hybrid DFT (HSE06) gives the (100) facet of tetragonal MgK₂H₄ (I4/mmm) (10.0 Å film) a distance between the film's outermost nuclei of 8.184 Å and a shortest distance between two atoms of 1.931 Å.

r²SCAN+rVV10 predicts that orthorhombic AlPtRuMo₅ (Pmm2) has a density of states within about 0.4 eV of the Fermi level of 0.576 states/eV per atom.

DFT (r2SCAN) predicts that the (110) facet of tetragonal Au₂SrGe₂ (P4/nmm) (8.9 Å film) has a work function of 3.92 eV.

r²SCAN+D3(BJ) gives triclinic TaAlSe₂S₂ (P-1) an energy of formation of -1.00 eV/atom.

mBEEF gives orthorhombic MgGeSbAs (I2₁2₁2₁) (remark: doubtful: it includes the strain energy of another functional's geometry) an energy of formation of -0.22 eV/atom.

optB88-vdW predicts that orthorhombic PdTl₂ClBr₃ (Amm2) has a hole mass (harmonic mean over directions) of 0.618 m_e.

r²SCAN+SOC predicts that the (101) facet of tetragonal Cu₄Pt₃ (I4/mmm) (8.2 Å film) (remark: doubtful: it includes the strain energy of another functional's geometry) has a surface energy of 2.01 J/m2.

DFT (r2SCAN) gives the (100) facet of orthorhombic Al₃Ca₂ (Fdd2) (10.1 Å film) a work function of 3.10 eV.

DFT (PBEsol) gives gallium-site tin (site 2 of 3) in orthorhombic AlGa₄Au₃Ca₂ (C222) (1 in 12) a density of states within about 0.4 eV of the Fermi level of 0.391 states/eV per atom.

DFT (r2SCAN) gives the (110) surface of Pt8Pd (I4/mmm) (11.7 Å film) a work function of 5.75 eV.

hybrid DFT (HSE06) gives a neutral chlorine vacancy (3-fold site) in tetragonal W₂K₄OCl₁₀ (I4/mmm) (34-atom cell) a density of states within about 0.4 eV of the Fermi level of 0.324 states/eV per atom.

r²SCAN+rVV10+SOC predicts that monoclinic Ti₂Hf₂N₃ (C2/m) has a density of states within about 0.2 eV of the Fermi level of 0.416 states/eV per atom.